Simulation summary

According to DD-r2SCAN, S on N's site next to Zr on Al's site in wurtzite AlN [P63mc] (in its lowest form at each charge) (remark: not checked against measurements) has a charge-state transition level (0/1−) referenced to the VBM of 6.21 eV, a pressure derivative of the (0/-1) level position above the valence-band maximum of 7 meV/GPa and a shift per unit pressure of the (0/-1) trap depth measured from the conduction band edge, EC − ET of 37 meV/GPa. At the HISS level, Ag on Ge's site in rutile GeO2 [P42/mnm] (net spin 1 μB at charge 0 and 2 μB at charge -1) (remark: this method missed its lab check) shows a charge-state transition level (0/1−) referenced to the VBM of 1.76 eV and a charge-state transition level (0/1−) under the CBM of 3.28 eV. According to HSE, antisite C on the Si sublattice next to a Cl atom occupying a C lattice site in 4H-silicon carbide (lowest-energy structure taken separately for each charge) (remark: its two charges lie on unlike sites or axes; not checked against measurements) has a charge-state transition level (2+/1+) referenced to the VBM of 1.96 eV, a pressure derivative of the (+2/+1) level position above the valence-band maximum of -4 meV/GPa and a shift per unit pressure of the (+2/+1) trap depth measured from the conduction band edge, EC − ET of 6 meV/GPa. According to HSE, a Bi atom occupying an In lattice site in indium phosphide (InP) (total magnetic moment 0 μB for q = +2 and 1 μB for q = +1) has a charge-state transition level (2+/1+) referenced to the VBM of 0.29 eV and a charge-state transition level (2+/1+) under the CBM of 1.06 eV.